DFT results

Crystal  Theory  Remark  Reaction enthalpy at 298 K [eV]
reaction 3 Mo(CO)6(g) + 2 Si2Cl6(g) → Mo3Si(s) + 3 SiCl4(g) + 18 CO(g)  ωB97M(2) with measured sublimation enthalpies and rev-vdW-DF2's formation energy of the solid  the same calculation in ωB97M-V missed its lab check  7.44
net deposition reaction MoCl4 (g) + 4 SiH3CH3 (g) -> MoSi2 (s) + 2 SiCl2 (g) + 6 H2 (g) + 4 CH3 (g)  ωB97M-V with measured sublimation enthalpies and rev-vdW-DF2's formation energy of the solid  this method missed its lab check  5.98